Calculated properties

O vacancy near the interface of monoclinic ZrO₂(001) on amorphous SiO₂, distance from interface 2 into m-ZrO₂: 1.8 Å, site bonded to 3 zirconium atoms; HSE06 (remark: one site in one model; shallow levels aren't counted); stable charge with the Fermi level at the VBM of monoclinic ZrO2 2 e; stable charge with the Fermi level at the CBM of monoclinic ZrO2 0.00 e